Calculated properties

Task: estimate the HSE06 result for ScInGa2O6 (scandium indium gallium oxide) [R3].
Answer: theoretical min. direct gap 4.258 eV

Task: estimate the r2SCAN result for CuAl2-type FeZr2 (+1% uniaxial strain along [100]).
Answer: softest optical mode frequency at q = 0 (negative if unstable) 77.79 cm⁻¹

Task: estimate the PBEsol result for the Mn-Fe-Co-Ni compound MnFeCoNi5 [Pmm2] (+3.6% biaxial strain in the (001) plane).
Answer: mean atomic volume 11.0 Å³/atom

Task: estimate the rigid-ion Morse (force field) result for BaCaSn2O6 (barium calcium tin oxide) [Fm-3m].
Answer: G_H 93.43 GPa, polycrystalline Young's modulus (Hill) 233.6 GPa, elastic modulus C11 286.9 GPa, elastic modulus C12 90.35 GPa, elastic modulus C44 90.35 GPa and Poisson's ratio from the Hill-averaged bulk and shear moduli 0.250

Task: estimate the PBEsol result for rhombohedral BaO3Ti (+3% uniaxial strain along [0001], other dimensions held).
Answer: mean nearest-neighbor separation 2.056 angstrom, shortest Ba nearest-neighbour distance 2.790 angstrom and distance from Ba to its farthest first-shell neighbor 2.988 angstrom

Q: What does PBE+U give for Sr2TiZrO6 (strontium titanium zirconium oxide) [P4/mmm]?
A: The mean atomic volume is 13.5 Å³/atom.

Q: What does PBE+U give for CsRb2VF7 (cesium rubidium vanadium fluoride) [P4/mbm]?
A: The magnetization M is 0.09 μB/atom.

Q: What does rev-vdW-DF2 give for Ge2TeSe [Pmc21] (-3.6% uniaxial strain along [100]) (remark: doubtful)?
A: The strain energy is 4.753 meV per atom.

Task: estimate the HSE06 result for BaSrZrTiO6 [Pmm2] (-2.4% uniaxial strain along [001], other dimensions held).
Answer: theoretical min. direct gap 3.919 eV

Task: estimate the rSCAN result for C6Ta2Ti2VZr [P3m1] (-3% biaxial strain in the (0001) plane) (remark: doubtful: it includes the strain energy of another functional's geometry).
Answer: strain energy 53.36 meV per atom

Q: What does PBEsol give for CsVMo2O8 (cesium vanadium molybdenum oxide) [P-3m1]?
A: The max. atomic spin moment m_s is 1.517 μ_B.

Task: estimate the PBEsol result for ordered Mg0.5Zn0.5O [P4mm] (-0.75% uniaxial strain along [001]).
Answer: average lateral strain 0.238 %

Task: estimate the HSE06@PBE result for β-GaN (+3% biaxial strain in the (001) plane).
Answer: theoretical min. direct gap 2.639 eV
Experimentally, unstrained GaN (zincblende, F-43m) has a band gap of 3.3 eV (0 K, direct).

Task: estimate the PBE result for GaVC2 [P3m1].
Answer: mean atomic volume 12.2 Å³/atom

Task: estimate the PBEsol result for GePdPtSi [Cm].
Answer: density of states within about 0.4 eV of the Fermi energy 0.260 states/eV per atom and ΔE relative to the Pm configuration -7.280 meV per atom

Q: What does rigid-ion Morse (force field) give for GeO8Si2Sn [C2/m]?
A: The G_H is 134.2 GPa, the polycrystalline Young's modulus (Hill) is 347.2 GPa, the Poisson's ratio from the Hill-averaged bulk and shear moduli is 0.293, the isotropic aggregate V_P is 9.128 km s⁻¹, the transverse sound velocity v_t of the polycrystalline aggregate is 4.940 km s⁻¹ and the Θ_D (elastic) is 776.5 K.